DFT results

We ran PET-OMat-S (machine-learned potential) on HfZr3Sb2P2 (space group P3m1) and found that its minimum optical phonon frequency ω_min at the Γ point (imaginary modes negative) is 83.34 cm^-1.

We ran PBEsol on Ta2WCo9 (space group P-3m1) and found that its minimum optical phonon frequency ω_min at the Γ point (imaginary modes negative) is 102.3 cm^-1.